DFT results

[r2SCAN+rVV10] monoclinic Cd2ZnTe3 [Cc]: density = 5.77 g/cm³, energy above competing phases = 4 meV/atom, cohesive energy = 2.49 eV/atom
[DFT-r2SCAN] tetragonal Au2RhIn [P4mm]: density = 14.70 g/cm³, energy above competing phases = 106 meV/atom, cohesive energy = 3.82 eV/atom, states at Fermi level = 0.35 per eV per atom
[DFT-r2SCAN] rhombohedral Ra3Sb2O8 [R-3m]: density = 7.20 g/cm³, energy above competing phases = 42 meV/atom, cohesive energy = 4.75 eV/atom
[DFT-r2SCAN] BaCdSn3 [I4mm]: shear modulus = 13 GPa, Young's modulus = 36 GPa